First-principles data

With DFT (PBEsol), we obtain for WAg in Cmmm (at 7.5 GPa) an a of 3.094 angstrom, a b-axis lattice constant of 4.263 angstrom, a length of lattice vector c of 4.705 angstrom, a ρ of 15.61 g cm⁻³, an average nearest-neighbor distance ⟨dNN⟩ of 2.634 angstrom and a shortest W–neighbor distance in the first coordination shell of 2.634 angstrom.
In experiments on unstrained InN (P63mc), a = 3.533, c = 5.692 Å. In experiments on unstrained InN (wurtzite, P63mc), the density is 6.88 g/cm³ (300 K). With DFT-LDA, we obtain for hexagonal InN ((0001) plane strained biaxially by +1.6%) an a of 3.554 angstrom, a length of lattice vector c of 5.579 angstrom, a ρ of 7.009 g cm⁻³, an average nearest-neighbor distance ⟨dNN⟩ of 2.150 angstrom, a shortest N–neighbor distance in the first coordination shell of 2.150 angstrom and a maximum distance from N to its first-shell neighbors of 2.150 angstrom.